Computed values

We ran AM05 on Co2AuS4 (space group I41/amd) and found that its electronic DOS in a window of about ±0.4 eV centered on the Fermi energy is 0.455 states/eV per atom.
We ran HSE03 on Zr$_{3}$Ta$_{2}$Ti$_{3}$Si$_{8}$ (space group Pm) and found that its electronic DOS in a window of about ±0.4 eV centered on the Fermi energy is 0.411 states/eV per atom.
When Hf$_{3}$Pb (space group P6$_{3}$/mmc) is calculated with TM, the electronic DOS in a window of about ±0.4 eV centered on the Fermi energy is 0.863 states/eV per atom.
We ran hybrid DFT (HSE06) on Ag substituting for Mn in MnAl6 (space group Cmcm) (1 in 6) and found that its electronic DOS in a window of about ±0.4 eV centered on the Fermi energy is 0.236 states/eV per atom.
We ran HSEsol on Sr$_{4}$Ni$_{4}$Sn$_{2}$Si$_{3}$Ge$_{3}$ (space group Cm) and found that its electronic DOS in a window of about ±0.4 eV centered on the Fermi energy is 0.339 states/eV per atom.
We ran DFT (LDA) on Sr on the Ba site in BaCeI$_{4}$ (space group C2/c) (1 of 4 replaced) (remark: doubtful) and found that its electronic DOS in a window of about ±0.4 eV centered on the Fermi energy is 1.565 states/eV per atom, its DOS spin polarization near E$_{F}$ is 40.92 %, its cell spin magnetic moment is 2.612 Bohr magnetons and its largest atomic spin magnetic moment is 1.247 Bohr magnetons.
We ran DFT-PBEsol on Nb$_{4}$N$_{3}$ (space group Fmmm) and found that its electronic DOS in a window of about ±0.4 eV centered on the Fermi energy is 0.399 states/eV per atom.
When CaMg11Pd (space group C2/m) is calculated with DFT (r2SCAN), the electronic DOS in a window of about ±0.4 eV centered on the Fermi energy is 0.441 states/eV per atom.
We ran DFT (LDA) on Al on the Co site (next to 9 Co and 3 Pd) in CoPd (space group P$\bar{6}$m2) (25% Al substitution) and found that its electronic DOS in a window of about ±0.4 eV centered on the Fermi energy is 0.985 states/eV per atom, its DOS spin polarization near E$_{F}$ is -52.42 %, its cell spin magnetic moment is 5.942 Bohr magnetons and its largest atomic spin magnetic moment is 2.028 Bohr magnetons.
We ran hybrid DFT (HSE06) on a neutral Ag vacancy in Sc3Rh2Ag (space group P4/mmm) (24-atom cell) and found that its electronic DOS in a window of about ±0.4 eV centered on the Fermi energy is 0.459 states/eV per atom.
We ran hybrid DFT (HSE06) on Sr2IrRh4Sb3 (space group P-4m2) and found that its electronic DOS in a window of about ±0.4 eV centered on the Fermi energy is 0.503 states/eV per atom.
We ran hybrid DFT (HSE06) on Mo on the Ta site (site 1 of 2) in TiTa$_{2}$NbC$_{4}$ (space group P4mm) (1 of 8 replaced) and found that its electronic DOS in a window of about ±0.4 eV centered on the Fermi energy is 0.256 states/eV per atom.
When As substituting for Ni in L10 NiPt (space group P4/mmm) (25% As) is calculated with HISS (remark: doubtful: the run may have ended in a false, metastable or unconverged electronic or spin state), the electronic DOS in a window of about ±0.4 eV centered on the Fermi energy is 0.270 states/eV per atom, the DOS spin polarization near E$_{F}$ is -9.22 %, the cell spin magnetic moment is 3.533 Bohr magnetons and the largest atomic spin magnetic moment is 1.437 Bohr magnetons.
We ran hybrid DFT (HSE06) on Si substituting for Ge in FeGaGe (space group Fddd) (1 in 12) and found that its electronic DOS in a window of about ±0.4 eV centered on the Fermi energy is 0.280 states/eV per atom, its DOS spin polarization near E$_{F}$ is 3.25 %, its cell spin magnetic moment is 20.48 Bohr magnetons and its largest atomic spin magnetic moment is 2.218 Bohr magnetons.
When Mn$_{3}$Co$_{4}$Pt (space group P$\bar{4}$m2) is calculated with DFT-PBEsol (remark: doubtful), the electronic DOS in a window of about ±0.4 eV centered on the Fermi energy is 1.155 states/eV per atom, the DOS spin polarization near E$_{F}$ is -33.98 % and the largest atomic spin magnetic moment is 2.858 Bohr magnetons.
When B on the Si site (next to 3 Ge and 1 Sn) in Si$_{2}$GeSn (space group R$\bar{3}$m) (1 of 16 replaced) is calculated with DFT (r2SCAN), the electronic DOS in a window of about ±0.4 eV centered on the Fermi energy is 0.098 states/eV per atom.